First-principles data

## BaAuGa2 (Cmcm, orthorhombic)
LDA results
remark: doubtful: it includes the strain energy of another functional's geometry
E_form: -0.57 eV/atom